Calculated properties

| crystal | space group | system | functional | theoretical energy band gap [eV] |
|---|---|---|---|---|
| WTaS3Se | - | two-dimensional crystal | PBE | 0.0 |
| Ge3Si3N8 | P-6 | -3% strain along [11-20], no Poisson relaxation | HSE06@PBE | 5.0 |